Calculated properties

formula & symmetry & system & theory & carbon-13 contact hyperfine coupling [MHz] & dipolar part of the ¹³C hyperfine interaction, (A∥ − A_iso)/2 [MHz] & net spin within the atom's Voronoi cell [electrons] & s-projected spin magnetization within the atom's PAW sphere [electrons] & atomic p spin population ρp (PAW sphere) [electrons] \\
\hline
3C-SiC & F-43m & Cu on Si's site, 3C polytype, charge -1, spin 1, about C3v symmetry, nucleus: C with 3 Si at 1.84 to 1.86 Å and 1 Cu at 2.02 Å, 2.02 Å from the atom with the most spin, mean of 3 alike & HSE06 & 33.2 & 14.6 & 0.321 & 0.015 & 0.171 \\